Calculated properties

Task: estimate the r²SCAN result for Cu_Si substitutional defect at the coincidence-site interface of tetragonal-phase MoSi2(110) and Ti-terminated TiN(111) (0.71 nm² of interface per solute atom, surface cell ratio 4:9, relative rotation 0.1°, residual TiN strain 0.9% / 0.6%) (remark: not checked against measurements; an idealized interface, with no sites tried inside the TiN).
Answer: min E_seg vs. substitutional solute in bulk MoSi2 (E_seg < 0: segregation favored) -0.35 eV

Task: estimate the TASK result for P_Si–H near the interface of HfO2/SiO2 on Si0.75Ge0.25(001) biaxially strained to Si (2.1 Å below interface 1 on the Si0.75Ge0.25 side, top SiO2/Si0.75Ge0.25(001) interface) (remark: one site in one model; shallow levels aren't counted; includes a wider rearrangement of the stack).
Answer: charge state with the lowest formation energy at every Fermi level in the Si0.75Ge0.25 gap 0.00 e

Task: estimate the LC-ωPBE-D3(BJ)/SMD//B3LYP-D4 result for In–O bond scission in In(OH)2(H2O)-OIn(OH)2(H2O), a molecular model of In2O3, via acidic hydrolysis with H3O⁺ in water (3 additional explicit water molecules, 1 M etchant, hydrolysis) (remark: this method missed its lab check; includes the metal's uptake of water; the metal may hold too few waters; forms with a further bridge, which can be much lower, were left out).
Answer: ΔGRC relative to isolated reactants (T = 25 °C) -88.2 kJ mol⁻¹, G(TS) − ΣG(isolated reactants) for In–O bond cleavage at 25 °C -43.6 kJ mol⁻¹ and product-complex free energy at 25 °C, referenced to the free reactants -62.6 kJ mol⁻¹

Q: What does LC-ωPBE-D3(BJ)/SMD//B3LYP-D4 give for the aqueous oxidation of the Si-Si bond of Si(OH)3-Si(SiH3)3 (a cluster model of silicon) by H2O2 (3 further explicit waters, etchant at 1 mol/L, multistep oxidation) (remark: this method missed its lab check; in ωB97M-V/SMD it lies below a neighboring minimum, so is no barrier from that side)?
A: The Gibbs free energy of the first transition state (Si-O bond formation and H transfer) relative to the separated reactants at 25 °C is 75.1 kJ mol⁻¹.

Task: estimate the LAK on r²SCAN geometries result for a Ga atom (neighbours O at 1.87, 1.88 and 1.91 Å; nearest metal Zn at 2.96 Å; 1.92 Å from the defect) with the most spin in its sphere at an O vacancy holding one H (charge 0; as H on metal; the missing O was bonded to 2 Ga and 2 Zn; nearest metals Zn at 1.8 Å, Ga at 1.9 Å, Ga at 2.0 Å, Zn at 2.2 Å and Ga at 3.3 Å) in a-GaZnO (Ga:Zn = 5:1) (remark: not checked against measurements; a learned potential made the glass; it may ionize in a larger cell; the isotropic part lacks core polarization; this form is never the stable one in HSE06).
Answer: isotropic component of the ⁶⁹Ga hyperfine coupling tensor 4075 MHz, ⁶⁹Ga principal hyperfine coupling (smallest in magnitude) 3998 MHz, intermediate-magnitude principal value of the ⁶⁹Ga hyperfine tensor 4000 MHz and ⁶⁹Ga hyperfine coupling Azz (largest-magnitude principal value) 4227 MHz

Q: What does r²SCAN give for Hf on La's site next to interstitial O in hexagonal La2O3 [P-3m1] (in its lowest form at each charge) (remark: not checked against measurements)?
A: The P_min (q = -1, EF at VBM), lowest principal value of the elastic dipole tensor Pij (P > 0 for expansion) is 1.4 eV, the intermediate principal double-force moment of the defect (elastic dipole, positive = expansive), charge -1, Fermi level at the top of the valence band is 1.4 eV and the largest elastic dipole eigenvalue at charge -1, Fermi energy at the valence-band maximum (positive if the lattice expands) is 7.0 eV.

Q: What does rev-vdW-DF2 give for an ordered monolayer of the sulfonic acid C18H38O3S (R-SO3H → RSO3* + ½ H2, R = octadecyl) on clean NiAl(110) surface (remark: not checked against measurements; a small difference, which magnifies errors)?
A: The incremental reaction energy per added molecule (3.46 → 4.33 nm⁻², negative if exothermic) is -3.4 eV.

Q: What does HSE06 on r²SCAN geometries give for an In atom (bonded to 5 O; 3.51 Å from the defect) at interstitial H (charge -1; as H on metal; nearest metals In at 1.8 Å, In at 1.9 Å, In at 3.0 Å, In at 3.5 Å and Zn at 3.6 Å) in a-InZnO (In:Zn = 5:1) (remark: such values missed their lab check, which had only other elements; a learned potential made the glass; usually not the lowest form at this charge)?
A: The indium-115 quadrupolar coupling C_Q is 238 MHz.

Task: estimate the r²SCAN molecular dynamics result for the recoil ejection of F from the surface of HF-modified (5.2 nm⁻²) reconstructed a-InGaZnO4 surface with OH (6.383 eV F recoil perpendicular to and away from the surface, site 0.69 Å below the outermost atom, 1 F–Zn surface bond, cell area 1.16 nm², 0 K, one run) (remark: the fragment may still share charge with the slab where its flight was stopped; a learned potential made the glass).
Answer: instantaneous restoring force experienced by F at time 6.78 fs 1.35 eV/Å, instantaneous restoring force experienced by F at time 13.95 fs 1.39 eV/Å, instantaneous restoring force experienced by F at time 20.32 fs 1.22 eV/Å, instantaneous restoring force experienced by F at time 28.45 fs 1.41 eV/Å, instantaneous restoring force experienced by F at time 37.25 fs 1.46 eV/Å and instantaneous restoring force experienced by F at time 46.25 fs 1.07 eV/Å

Task: estimate the HSE06 on r²SCAN geometries result for an O atom (bonded to 3 Ga at 1.81 to 2.12 Å) in a-InGaZnO (In:Ga:Zn = 1:4:1) (melt-quench model no. 4, without defects) (remark: such values missed their lab check; a learned potential made the glass).
Answer: C_Q (e²qQ/h) of ¹⁷O 3.37 MHz

Q: What does HSE give for the N-vacancy pair (N_O–V_In) in bixbyite In2O3 (charge +1, spin 1/2, on the In site with 6 O at a mean 2.19 Å, about C1 symmetry, nucleus: In with 6 O at 2.15 to 2.33 Å, 3.49 Å from the atom with the most spin) (remark: this charge is never the stable one; the isotropic part lacks core polarization)?
A: The smallest-magnitude principal value of the ¹¹⁵In hyperfine tensor is 16.7 MHz, the indium-115 hyperfine tensor eigenvalue with the second-largest absolute value is 16.8 MHz and the ¹¹⁵In HFC tensor principal value of greatest magnitude is 22.5 MHz.

Q: What does ωB97X-D3(BJ) give for the gas-phase protolysis ScCl3 + CH3SH → Sc(CH3S)Cl2 + HCl?
A: The ΔS of reaction at 1 bar and 298 K is -3.6 J/(mol K) and the ΔZPE of reaction is -4.5 kJ mol⁻¹.